At the r2SCAN+U level, the (011) surface of CaGeN2 (P212121) shows a surface energy of 1.61 J/m2.
According to r2SCAN meta-GGA, Th3P4-type trizirconium tetranitride (temperature: 300, carriers: electrons, doping: 19) has a polar phonon's effective energy of 74 meV and a longitudinal modulus, as AMSET was given it of 339 GPa.
According to r2SCAN+U, LaMoO3 (R-3) has a shear modulus of 36 GPa and a Young's modulus of 99 GPa.
According to DFT (PBEsol), tetragonal Sc2Rh4InAl (P4/mmm) has a bulk modulus of 175 GPa.
According to r2SCAN meta-GGA, rhombohedral Sr2Cd17 (R-3m) has a width of the hyperbolic range of photon energy of 0.00 eV, a chroma C* of 0.0, a lightness L* of 90, a redness a* of 0.00, a yellowness b* of 0.0 and a least plasma energy over polarisations of 4.28 eV.
According to r2SCAN meta-GGA, cubic perovskite CaNiH3 has a bulk modulus of 101 GPa.
According to HSE06 hybrid DFT, orthorhombic BaGa2Si4 (Fddd) has a computed band gap of 0.00 eV.
At the r2SCAN meta-GGA level, hexagonal Ta2IrAl3 (P6_3/mmc) shows a net magnetic moment of 0.00 μB/atom.
At the PET-OMat corrected by r2SCAN level, cubic Rb3KLi2Fe2F12 (Pn-3m) (temperature: 800) shows a difference between the largest and the smallest expansion along the cell's axes, from 300 K to 800 K, in dynamics under a potential corrected by DFT of 0.0 10⁻⁶/K.
At the Boltzmann equation in PET-MAD, on a structure that the potential relaxed and DFT didn't level, LiAgSiP2 (I212121) (temperature: 300) shows a share of the lattice thermal conductivity that is tunnelling between modes at 300 K by the Boltzmann equation in a learned potential of 12.00 %, a share of the heat-carrying phonons' scattering that is by four-phonon collisions at 300 K by the Boltzmann equation in a learned potential of 16.0 %, a free path beyond which half of the heat is carried at 300 K by the Boltzmann equation in a learned potential of 29.9 nm, a lattice thermal conductivity along a at 300 K by the Boltzmann equation in a learned potential of 2.33 W/(m K), a lattice thermal conductivity along b at 300 K by the Boltzmann equation in a learned potential of 1.66 W/(m K) and a lattice thermal conductivity along c at 300 K by the Boltzmann equation in a learned potential of 1.79 W/(m K).
According to AMSET without the carriers' screening of phonons (r2SCAN's bands fitted to HSE06's, with spin-orbit coupling), rhombohedral Li3Zr4Ni4In3Sn (R3m) (temperature: 300, bands: hse06, carriers: electrons, doping: 19) has a Seebeck coefficient with 10¹⁹ electrons per cm³ at 300 K by AMSET of -392 μV/K, a peak power factor with electrons at 300 K by AMSET of 52.7 μW/(cm K²), a peak power factor with electrons at 300 K by AMSET along the best axis of 53.2 μW/(cm K²), a ratio of the best axis's peak power factor with electrons at 300 K by AMSET to the worst axis's at that doping of 1.0 and a peak figure of merit with electrons at 300 K for an assumed lattice of 0.82.
According to r2SCAN meta-GGA, trigonal ZnGa4Se5 (P3m1) has a computed Kane energy of the transition across the least direct gap of 2.36 eV.